DFT results

* Ga2AlP2As (space group Cm): LDA volume 20.8 Å³/atom
* tetragonal ZnMoNb2 (space group #123): MS0 (remark: doubtful) mean Fermi velocity 4.065 10⁵ m/s
* CsCdAs (space group P4/nmm): PBEsol volume 30.6 Å³/atom
* ZnCdO2 (space group P4/mmm), +2.4% uniaxial strain along [001]: r2SCAN (remark: without LO-TO splitting) highest zone-center phonon 444 cm-1
* orthorhombic InSc2YN4 (space group #47): TM theoretical smallest direct gap 0.806 eV
* rhombohedral ordered In0.625Ga0.375Sb (space group #160): PBEsol bulk modulus 45 GPa
* tetragonal NiO (space group #131): PBEsol elastic constant C33 462.7 GPa, elastic constant C44 42.01 GPa, highest zone-centre vibration of the computed cell 672.3 cm⁻¹, Poisson's ratio (Hill average) 0.378, longitudinal speed of sound in a polycrystal 6.652 km/s, transverse speed of sound in a polycrystal 2.948 km/s [experimental value: NiO (Fm-3m): longitudinal speed of sound = 6.6 km/s (293 K), transverse speed of sound = 3.68 km/s (293 K); NiO (trigonal, R-3m): Poisson's ratio = 0.278 (single crystal, 296 K, Hill average from single-crystal constants, ultrasonic pulse)]
* Ca8AgPd3 (space group P422): PBEsol volume 27.2 Å³/atom
* rhombohedral ordered BiSbS1.5Se1.5 (space group #160): r2SCAN+D3(BJ) (remark: without LO-TO splitting) highest zone-center phonon 265 cm-1
* monoclinic Co2SbAsS2 (space group #4): PET-OMat-S+D3(BJ) (machine-learned potential) (remark: without LO-TO splitting) highest zone-center phonon 388 cm-1
* rhombohedral ordered Ge0.4Sn0.6 (space group #160): PBEsol elastic constant C44 24.35 GPa, Poisson's ratio (Hill average) 0.280, Vickers hardness (empirical estimate) 3.830 GPa, longitudinal speed of sound in a polycrystal 3.861 km/s, transverse speed of sound in a polycrystal 2.134 km/s, elastic Debye temperature 228.1 K
* L10 FeNi, +1.5% (110) biaxial strain, out-of-plane dimension fixed: SevenNet-l3i5 (machine-learned potential) energy relative to the unstrained cell 7.379 meV/atom, mean in-plane stress, positive in tension 6.862 GPa
* Hf3ZrSn2 (space group P-4m2): SCAN (remark: doubtful: it includes the strain energy of another functional's geometry) formation energy -0.37 eV/atom
* L12 Zn3Ti (space group #221): PBEsol bulk modulus 118 GPa
* hexagonal ordered Mg0.75Zn0.25O (space group #187), ε_biax = +0.75% in the (0001) plane: r2SCAN energy relative to the unstrained cell 0.926 meV/atom, mean in-plane stress, positive in tension 1.931 GPa
* Al4PAs2Sb (space group R3m), +3% uniaxial strain along [0001], other dimensions held: GFN1-xTB (tight binding) energy relative to the unstrained cell 7.420 meV/atom, uniaxial stress, positive in tension 3.485 GPa
* cubic Na2KSb (space group #225): r2SCAN formation energy -0.59 eV/atom
* trigonal TiAu2F6 (space group #162): TASK electron effective mass 0.89 m_e
* orthorhombic ordered Cd0.25Hg0.75S0.25Se0.25Te0.5 (space group #38): r2SCAN density 7.142 g/cm³, mean distance to the nearest neighbour 2.677 Å, lattice constant a 4.466 Å, lattice constant b 8.948 Å, lattice constant c 12.57 Å, mean distance from Hg to its 4 nearest neighbours 2.741 Å
* monoclinic ordered Sn0.25Si0.625Ge0.125 (space group #6): HSE06 bulk modulus 75 GPa
* orthorhombic NiGe (space group #59): PBEsol (remark: without LO-TO splitting) highest zone-center phonon 277 cm-1
* orthorhombic Sn2MgO5 (space group #63): HISS theoretical smallest direct gap 4.757 eV
* tetragonal InCuPd2 (space group #123): PET-OMat-S (machine-learned potential) formation energy -0.40 eV/atom
* tetragonal CeTeCl (space group #129): PBEsol theoretical band gap 0.00 eV
* CdZnSnSe4 (space group I-4): PBEsol (remark: without LO-TO splitting) highest zone-center phonon 238 cm-1
* RbBrF (space group I4/mmm): evGW0@PBEsol theoretical band gap 5.60 eV
* hexagonal BiK3 (space group #194): PET-OMAD-S (machine-learned potential) elastic constant C44 4.65 GPa, Poisson's ratio (Hill average) 0.252, longitudinal speed of sound in a polycrystal 2.474 km/s, transverse speed of sound in a polycrystal 1.424 km/s, elastic Debye temperature 133.3 K
* tetragonal Sr4SbTe2Cl (space group #139), ε_biax = -1.2% in the (100) plane: HSE06 theoretical smallest direct gap 1.684 eV
* monoclinic ordered CuAlSe0.5S1.5 (space group #6): r2SCAN mean distance from Se to its 3 nearest neighbours 2.369 Å, mean distance from S to its 3 nearest neighbours 2.236 Å
* rhombohedral Ga4N2PAs (space group #160): r2SCAN volume 16.2 Å³/atom
* orthorhombic ZnGeO3 (space group #38), [010] axis strained uniaxially by +0.8%: r2SCAN longest distance from Ge to its first shell of neighbours 1.809 Å, mean transverse strain -0.290 %
* orthorhombic AgLi5H4At2 (space group #21): optB86b-vdW volume 15.7 Å³/atom